NiAs-type TiSe, Hf at the Ti position, 1/18 substitution
functional: BEEF-vdW
remark: doubtful: it includes the strain energy of another functional's geometry
substitution energy: 0.17 eV

La4RhPd [P4/mcc], (101) surface, 9.5 Å film
functional: DFT (PBEsol)
density of states within about 0.2 eV of the Fermi level: 1.117 states/eV per atom

AgMg₃Sr₄ [P4/mmm], (110) face, 11.4 Å thick
functional: DFT-LDA
work function: 1.73 eV

Sr5InAl8 [R-3m], Ca substituting for Sr (18-fold site), 1 in 20
functional: HSE12
density of states within about 0.4 eV of the Fermi level: 0.338 states/eV per atom

Ga₄InNAs₄ [Cm]
functional: HISS
calculated widest gap near the Fermi level: 0.487 eV
calculated gap between filled and empty levels: 0.487 eV

NiCoFe₅Mn [Immm], neutral Ni vacancy defect, supercell size: 32 atoms
functional: r2SCAN meta-GGA
mean outward shift of the defect site's first shell of neighbours: -0.121 Å
largest shift of a host atom: 0.121 Å

InMg₂N [R3̄m], neutral Mg vacancy defect, supercell size: 28 atoms
functional: SCAN
remark: doubtful
density of states within about 0.4 eV of the Fermi level: 0.234 states/eV per atom

NiBa₃Sb₂O₉ [P3̄m1], neutral Ba vacancy defect (site 1 of 2), supercell size: 30 atoms
functional: r2SCAN+rVV10
net spin moment of the cell: 6 μB
largest spin moment on one atom: 1.897 μB

chalcopyrite AgGaSe2 [I-42d], Ru substituting for Ga, 1 in 10
functional: r2SCAN meta-GGA
substitution energy: 2.84 eV

Cd₂Mg₂S₃Te [P3m1], (112̄0) face, 10.5 Å thick
functional: r2SCAN meta-GGA
surface energy: 0.36 J/m²

Li₂SeI₆ [R3̄]
functional: rVV10
lowest optical phonon at the zone centre (negative if imaginary): 50.48 cm⁻¹

Hf2Ti2VN5 [R-3m], P substituting for N (next to 6 Hf), 6.67% P
functional: DFT (PBEsol)
net spin moment of the cell: 0.081 μB

AgNa₂PO₄ [I4̄2m], (100) face, 4.8 Å thick
functional: HSE06 hybrid DFT
calculated band gap: 4.23 eV

NiCoAs [Pnma]
functional: DFT (PBEsol)
remark: without LO-TO splitting
highest zone-center phonon: 364 cm⁻¹

Si₃C [P6̄m2], P at the C position, 1/8 substitution
functional: SevenNet-l3i5 (machine-learned potential)
substitution energy: -1.54 eV

Ba2ZnO3 [C2/c]
functional: vdW-DF2
remark: doubtful: it includes the strain energy of another functional's geometry
formation energy: -2.54 eV per atom